Calculated properties

Calculations on Fe_Si at the Si core of the basal-plane 90° Shockley partial dislocation in silicon carbide [P6<sub>3</sub>mc] (4H polytype, Burgers vector 1/3⟨1-100⟩, line along ⟨11-20⟩, glide plane (0001), core structure: glide set, with the double-period reconstruction, one defect per 12.3 Å of line) with dielectric-dependent r2SCAN hybrid on r2SCAN geometries (remark: the same calculation in r2SCAN missed its lab check in Si) yield a binding energy to the dislocation (positive if they attract, Fermi level at mid-gap, charge 0 at the core and -1 in the bulk) of 1.31 eV.